tetragonal Ru2Be in I4/mmm by r2SCAN => calculated E_gap 0.0 eV